Simulation summary

rev-vdW-DF2 predicts that α-SnSe [Pnma] has a G_iso of 18.9 GPa, a polycrystalline elastic modulus E of 47.0 GPa, a ν_iso of 0.242, a C11 of 60.5 GPa, a C12 of 10.9 GPa and a C13 of 14.0 GPa. Measurements on SnSe (Pnma) find a shear modulus of 16 GPa (α), a Young's modulus of 26.4 GPa (ultrasonic pulse echo) and a Poisson's ratio of 0.22 (α).